Computed values

formula & space group & theory & reflectance at 450 nm [%] & reflectance at 550 nm [%] & reflectance at 633 nm [%] & reflectance at 650 nm [%] \\
\hline
Sc6Ir5Cu & Cmmm & r2SCAN & 33 & 51 & 59 & 61 \\
intermetallic InSn5 & No. 65 & r2SCAN & 87 & 87 & 84 & 83 \\
Zr4RuZn3 & P4/mmm & r2SCAN & 50 & 57 & 57 & 58 \\
intermetallic Co2WAl & No. 123 & r2SCAN & 48 & 50 & 54 & 53 \\